Formula; Symmetry; Functional; Remark; ΔE (vs. P321 phase) [meV/atom]
MoAl5; R-3c, no. 167; WC; doubtful: it includes the strain energy of another functional's geometry; 2.30